With DFT-PBEsol, we obtain for a (010)-oriented ordered Cd0.5Zn0.5O surface (space group No. 31) (12.2 Å thick layer) a ⟨dNN⟩ of 1.973 angstrom, a vertical distance between the film's topmost and bottommost nuclei of 11.01 angstrom and a minimum nearest-neighbour distance of 1.905 angstrom.